Calculations on rhombohedral Hf2ZnSrO6 (space group R-3, no. 148) with HSE06 hybrid DFT yield a calculated band gap of 5.7 eV.
Calculations on monoclinic In20Zn11MgLi4Te8Se36 (space group C2, no. 5) with r2SCAN+rVV10 yield a calculated band gap of 1.3 eV.
With RPBE, we obtain for a (001) slab of monoclinic Tl2Cd4Hf6N3 (space group C2/m, no. 12) (remark: on (001), O next to Cd, H to Tl) a barrier to splitting gaseous H2O in RPBE of 1.28 eV, a transition-state energy for splitting H2O in RPBE of 1.28 eV and an energy of H2O's fragments side by side in RPBE of 0.98 eV.
Calculations on trigonal Zn2SrAs2 (space group P-3m1, no. 164) with r2SCAN+rVV10 yield a net moment of 0.0 μB/atom.
Calculations on RuSbS (space group P21/c) with r2SCAN+rVV10 yield a volume of 18 Å³/atom.
Calculations on tetragonal GaTaAs (space group P4/nmm, no. 129) with r2SCAN meta-GGA yield a net moment of 0.0 μB/atom.
With r2SCAN meta-GGA, we obtain for the (101) surface of ThP2O7 (space group P-1) a surface energy of 0.7 J/m2.
Calculations on trigonal MoTeO6 (space group P321, no. 150) with r2SCAN+U yield a bulk modulus of 96 GPa.